DFT results

Within vdW-DF-cx, the monoclinic TaCsSBr4(100) surface (C2) (11.3 Å slab) is found to have an electron affinity of 4.58 eV.